Simulation summary

Task: estimate the PBEsol result for rhombohedral La2TiBiO6 (R3) (remark: doubtful).
Answer: m_h* (harmonic average over directions) 3.199 m₀

Task: estimate the r2SCAN result for cubic LiPbBr3 (Pm-3m).
Answer: m_h* (harmonic average over directions) 0.165 m₀

Q: What does PBEsol give for a 2D sheet of GeSe (uniaxial ε = +2.4% along the shortest lattice translation) (remark: doubtful)?
A: The m_h* (harmonic average over directions) is 0.092 m₀.

Q: What does PBE give for orthorhombic Li2CdSiO4 (C2221) (+1% axial strain in the [001] direction) (remark: doubtful)?
A: The m_h* (harmonic average over directions) is 3.211 m₀.

Task: estimate the mBJ result for trigonal TiSi2C3 (P3m1) (-2.25% biaxial strain parallel to (0001), zero out-of-plane strain).
Answer: m_h* (harmonic average over directions) 0.734 m₀

Q: What does PBEsol give for rhombohedral CdZn5S6 (R3m) (+1% axial strain in the [0001] direction)?
A: The m_h* (harmonic average over directions) is 0.544 m₀, the strain energy is 0.636 meV per atom and the σ_uniaxial (tensile > 0) is 1.144 GPa.

Q: What does PBEsol give for orthorhombic tridymite (SiO2) (C2221) (remark: doubtful)?
A: The m_h* (harmonic average over directions) is 2.349 m₀.

Task: estimate the LDA result for Al2BiSe4 (P4/nnc).
Answer: m_h* (harmonic average over directions) 0.727 m₀

Task: estimate the r2SCAN result for trigonal ScGdO3 (P3m1).
Answer: m_h* (harmonic average over directions) 0.969 m₀ and largest on-site spin moment 6.742 Bohr magnetons

Q: What does PBE+D2 give for YAlN2 (P4/mmm)?
A: The m_h* (harmonic average over directions) is 0.189 m₀.

Q: What does revPBE give for w-BN (+2.4% axial strain in the [1-100] direction)?
A: The m_h* (harmonic average over directions) is 0.696 m₀, the strain energy is 9.108 meV per atom and the σ_uniaxial (tensile > 0) is 20.12 GPa.

Task: estimate the PBE result for monoclinic ordered Na0.5Li0.5C (C2/c) (remark: doubtful).
Answer: m_h* (harmonic average over directions) 2.449 m₀

Q: What does PW91 give for tetragonal Sr2ZrSnO6 (P4/mmm) (remark: doubtful)?
A: The m_h* (harmonic average over directions) is 1.361 m₀.

Q: What does PBE give for MgPb4Se3Te2 (Cm) (+2.25% shear strain between [100] and [010])?
A: The m_h* (harmonic average over directions) is 0.206 m₀, the strain energy is 0.625 meV per atom and the σ_shear is 0.298 GPa.

Task: estimate the LDA result for trigonal ZrPCl (P3m1) (remark: doubtful).
Answer: m_h* (harmonic average over directions) 1.209 m₀

Q: What does r2SCAN give for orthorhombic LiScSe2 (Imma)?
A: The m_h* (harmonic average over directions) is 0.402 m₀.

Task: estimate the LDA result for monoclinic Si2CO6 (C2) (-0.5% (001) biaxial strain).
Answer: m_h* (harmonic average over directions) 2.774 m₀, strain energy 0.391 meV per atom and mean biaxial stress (tension positive) -0.815 GPa

Q: What does PBE+D3(BJ) give for Al2O3 (R-3) (+2% uniaxial strain along [0001], other dimensions held)?
A: The m_h* (harmonic average over directions) is 2.178 m₀, the strain energy is 3.749 meV per atom and the σ_uniaxial (tensile > 0) is 6.566 GPa.

Q: What does PBE give for YBiGaN3 (P3m1)?
A: The m_h* (harmonic average over directions) is 0.270 m₀.

Task: estimate the LDA result for SnO2 (P42/nmc).
Answer: m_h* (harmonic average over directions) 0.992 m₀

Task: estimate the r2SCAN+SOC result for tetragonal Sr3Hf2O7 (I4/mmm) (lattice parameters set to Sr3Ti2O7 values).
Answer: m_h* (harmonic average over directions) 0.672 m₀

Q: What does PBEsol give for tetragonal CsLiZnF4 (P4/mmm) (at a pressure of 6 GPa)?
A: The m_h* (harmonic average over directions) is 1.393 m₀.

Q: What does PBEsol give for LaBiV2O8 (I-4m2)?
A: The m_h* (harmonic average over directions) is 1.545 m₀.

Q: What does r2SCAN give for monoclinic ordered Y3Ta0.5Nb0.5O7 (C2/m) (-0.75% (010) biaxial strain)?
A: The m_h* (harmonic average over directions) is 1.786 m₀.

Q: What does GLLB-SC give for Na2SiO3 (Cmc21) (-1.2% biaxial strain in the (010) plane) (remark: doubtful)?
A: The m_h* (harmonic average over directions) is 3.520 m₀.

Q: What does r2SCAN+D3(BJ) give for monoclinic InPS2Te2 (C2) (-3% (001) biaxial strain)?
A: The m_h* (harmonic average over directions) is 0.324 m₀.

Q: What does LDA give for trigonal ordered AlSe0.75S0.25 (P3m1)?
A: The m_h* (harmonic average over directions) is 0.417 m₀, the shear modulus (VRH average) is 19.07 GPa, the polycrystalline Young's modulus (Hill) is 47.80 GPa, the stiffness matrix element C11 is 103.5 GPa and the stiffness matrix element C12 is 27.62 GPa.

Q: What does LAK give for monoclinic ZrGePbO6 (P2) (remark: doubtful)?
A: The m_h* (harmonic average over directions) is 5.514 m₀.

Task: estimate the PBEsol result for a 2D sheet of ordered ReSe1.5S0.5 (isotropic in-plane strain of +1.5%).
Answer: m_h* (harmonic average over directions) 0.989 m₀, strain energy 6.733 meV per atom and avg. in-plane σ_2D (tension > 0) 2.435 N/m

Q: What does PBE give for monoclinic ordered Hf0.5Zr0.5O2 (P21/m) (strained +3.38% in shear between [001] and [010]) (remark: doubtful)?
A: The m_h* (harmonic average over directions) is 1.587 m₀.

Task: estimate the PBEsol result for cubic perovskite CaSnO3 (at a pressure of 1.5 GPa) (remark: doubtful).
Answer: m_h* (harmonic average over directions) 0.991 m₀

Q: What does LDA give for monoclinic Al3B4N7 (Cm) (at a pressure of 8 GPa)?
A: The m_h* (harmonic average over directions) is 1.069 m₀.